{"compound": "AuPdSrAsSb", "space_group": "P4/nmm, no. 129", "method": "r2SCAN", "lattice constant a [Å]": 4.668, "lattice constant c [Å]": 10.52, "density [g/cm³]": 8.518, "mean distance to the nearest neighbour [Å]": 2.822, "mean distance from Sb to its 5 nearest neighbours [Å]": 2.687}
{"compound": "BaMg2FeH8", "space_group": "P-3m1", "method": "LDA", "volume [Å³/atom]": 9.7}
{"compound": "LuKO2", "space_group": "P63/mmc, no. 194", "method": "MACE-MPA-0 (machine-learned potential)", "lowest optical phonon at the zone centre (negative if imaginary) [cm⁻¹]": 39.25}
{"compound": "GaIn3Mg4Ba2", "space_group": "C222, no. 21", "system": "point defect Sn_In (5-fold site), substitution level 1/9", "method": "r²SCAN+D3(BJ)-ATM", "substitution energy [eV]": -0.76}
{"compound": "InMg8", "space_group": "I4/mmm, no. 139", "method": "r2SCAN", "density of states within about 0.4 eV of the Fermi level [states/eV per atom]": 0.370}
{"compound": "Cu2Co5Ru", "space_group": "P-6m2, no. 187", "method": "PBEsol", "formation energy [eV/atom]": 0.14}
{"compound": "Ru2Ti5C3", "space_group": "R-3m, no. 166", "system": "point defect V_Ti (q = 0) (site 1 of 3), supercell size: 40 atoms", "method": "PBEsol", "density of states within about 0.4 eV of the Fermi level [states/eV per atom]": 0.562}
{"compound": "B2 TcV", "system": "point defect Fe_Tc, substitution level 1/16", "method": "PBEsol", "substitution energy [eV]": 0.56}